Calculated properties

Q: What does HSE give for the (101) face of HgGa2Po4 (I-42m) (16.5 Å film)?
A: The computed smallest direct gap is 0.835 eV.

Q: What does HSE give for the (100) face of RbKBi2O4 (C2) (9.8 Å film)?
A: The computed smallest direct gap is 3.204 eV.

Task: estimate the HSE result for the (100) face of Ru2CuO6 (P4_2/mnm) (9.0 Å film) (remark: doubtful).
Answer: computed smallest direct gap 0.269 eV

Q: What does HSE give for the (10-10) surface of Pb2Sn2SeTe3 (R-3m) (5.1 Å film)?
A: The computed smallest direct gap is 1.008 eV.